Computed values

| Compound | Case | Functional | Remark | Isotropic ²⁷Al hyperfine coupling a [MHz] | Axial ²⁷Al hyperfine coupling b (A∥ = a + 2b) [MHz] |
|---|---|---|---|---|---|
| wurtzite AlN | silicon–vacancy complex (Si<sub>Al</sub>–V<sub>N</sub>), charge -3, spin 1/2, about Cs symmetry, nucleus: Al with 3 N at 1.91 to 1.93 Å and 1 Si at 2.35 Å, 2.35 Å from the atom with the most spin | r2SCAN on HSE06 geometries | the isotropic part lacks core polarization | -33.3 | 1.60 |